According to a mean-field microkinetic model on optB88-vdW//rev-vdW-DF2 (worse than guessing on published processes), Mo thermal ALD on Mo(110) with MoO2Br2 as the precursor and H2O as the co-reactant (doses: 10 Pa for 2 s then 100 Pa for 10 s, with 5 s purges) (remark: this model missed its lab check; saturation is unsure, as dense layers rebuild the surface; no growth of Mo, with solid MoO2 favoured; that may be false, as this functional puts deposition too far uphill) has a net GPC (Mo, 200 °C) of 0.00 atoms/nm², a net GPC (Mo, 300 °C) of 0.00 atoms/nm² and a net GPC (Mo, 400 °C) of 0.00 atoms/nm².